monoclinic F7LuV [P21/m] by r2SCAN+U → electrons per atom (filled shells, F 2p) 5.5, band centre from the valence band top (filled shells, F 2p) -3.86 eV
C7H3OClF2 [P-1] by r2SCAN+rVV10 shifted to the HSE06 gap → refractive index at 589 nm (nearly perpendicular to the ac plane) 1.49, refractive index at 589 nm (at 19° from a) 1.97, refractive index at 589 nm (at 32° from c) 2.00
rhombohedral Cs2InO12Pu3 [R-3m] by DFT-r2SCAN → hole mass (in the ab plane) 5.4 m_e, hole mass (along c) 27 m_e
orthorhombic AuCsSe4 [Cmcm] by r2SCAN+rVV10 → theoretical least direct gap with spin-orbit coupling 0.72 eV
In2SnTe2 [C2/m] by r2SCAN+rVV10 → permittivity at 633 nm (ε1) 1.7, permittivity at 633 nm (ε2) 36
triclinic C6H18Cl3InO3S3 [P-1] by r2SCAN+rVV10 → electrons per atom (filled shells, Cl 3p) 5.6, band centre from the valence band top (filled shells, Cl 3p) -1.15 eV
orthorhombic CaCuSn [Imm2] by DFT-r2SCAN → states at the Fermi level 0.34 per eV per atom
Li3MoO4 [Pmmn] by r2SCAN+U → nearest neighbours (Mo–O) 1.81 Å, nearest neighbours (Li–O) 1.97 Å
monoclinic BaNa4Se6Si2 [C2] by r2SCAN+rVV10 shifted to the HSE06 gap → onset of direct absorption at 1 per μm 3.88 eV, theoretical onset above band gap 0.33 eV, onset of direct absorption at 10 per μm 4.09 eV, direct absorption at 589 nm 0.00 per μm, efficiency of an ideal solar cell 0.5 μm thick by direct absorption 0.3 %
tetragonal B2Ru5TiW2 [P4/mbm] by DFT-r2SCAN → electrons per atom (filled shells, Ti 3d) 2.8, band centre from the Fermi level (filled shells, Ti 3d) -3.20 eV, electrons per atom (filled shells, W 5d) 4.7, band centre from the Fermi level (filled shells, W 5d) -3.46 eV, electrons per atom (filled shells, Ru 4d) 7.2, band centre from the Fermi level (filled shells, Ru 4d) -3.76 eV
orthorhombic Al5GaZr2 [Pbam] by DFT-r2SCAN → quadrupole coupling size (Ga) 26.3 MHz, highest NQR line (Ga) 13.2 MHz
Zr2Zn2Ga [C2/m] by DFT-r2SCAN → unscreened plasma energy of free electrons 2.95 eV, least unscreened plasma energy over polarisations 2.49 eV, lowest plasmon 15.32 eV, sunlight absorbed by an opaque piece 46 %, daylight through a 10 nm film 28 %, width of hyperbolic range 0.00 eV
tetragonal Al2BaGa2 [I4/mmm] by DFT-r2SCAN → mean Bader charge (Ba) 1.19 e, mean Bader charge (Ga) -1.02 e, mean Bader charge (Al) 0.43 e
trigonal Rh3Sn2 [P-3m1] by DFT-r2SCAN → mean Bader basin volume (Rh) 19.1 Å³, mean Bader basin volume (Sn) 15.9 Å³
tetragonal Al3Pt4Sr2Zn [P-4m2] by DFT-r2SCAN → resistivity times mean free path along worst axis 28.4 ×10⁻¹⁶ Ω m²
Zn4MnOS4 [Cm] by DFT-r2SCAN → volume 18.0 Å³ per atom